Computed values

Calculations on Ba3SrSc2Ta2O12 (P4_2/mcm) with r2SCAN yield a formation energy of -3.5 eV per atom.
Calculations on SiC (Pnnm) with HSE06 yield a magnetic moment per atom of 0.0 μ_B/atom.
With PBEsol, we obtain for a (101)-oriented RhGa6 surface (Ccce) a work function φ of 4.4 eV.
Calculations on NaMgBi (P4/nmm) (temperature: 300) with r2SCAN+rVV10 yield a r2SCAN BTE lattice thermal conductivity along c at 300 K of 1.82 W m-1 K-1.
With evGW0, we obtain for Ge3SiO8 (P-4) a theoretical band-gap energy of 8.1 eV.
With r2SCAN+rVV10, we obtain for XeF2 (I4/mmm) a compression modulus of 17 GPa. As measured, it has a bulk modulus of 9.8 GPa (solid, 298 K).
With r2SCAN+rVV10, we obtain for Mg3GeSb4(BF4)4F18 (P1) a volume of 13 Å³/atom.
With r2SCAN with the coupling to phonons, we obtain for ScHf5C6 (P4/mmm) an electronic specific heat coefficient γ calculated with r2SCAN of 7.47 mJ/(mol K²).
With r2SCAN, we obtain for RhIr2Sn3 (Pmc2_1) a volume of 20 Å³/atom.
Calculations on Mn7IrO16 (Cmmm) (gap: HSE06, wavelength: 365, period: 100, width: 30, height: 150) with r2SCAN+U, with independent particles yield a refractive index n of the film at 365 nm of 3.06 and a film k at 365 nm of 1.54.
With r2SCAN, we obtain for SrZn2Al2Ge2 (R-3m) a formation energy of -0.2 eV per atom.
With Boltzmann equation in PET-MAD, on a structure that the potential relaxed and DFT didn't, we obtain for LaSbSiO6 (P-6c2) (temperature: 300) a coherence (tunnelling) conductivity normalised to total κL at 300 K (BTE, MLIP force constants) of 2.58 %, a τ_4ph⁻¹/τ_tot⁻¹ for heat-carrying phonons at T = 300 K (machine-learned potential, Boltzmann equation) of 2.7 %, a thermal-conductivity-weighted median phonon mean free path at 300 K from the BTE with a machine-learning interatomic potential of 41.4 nm, a lattice contribution to the a-axis thermal conductivity at 300 K (MLFF + BTE) of 11.45 W m-1 K-1, a b-axis lattice thermal conductivity at 300 K (machine-learned interatomic potential, phonon BTE) of 11.45 W m-1 K-1 and a phonon thermal conductivity along the c axis at 300 K from the BTE with an ML potential of 10.87 W m-1 K-1.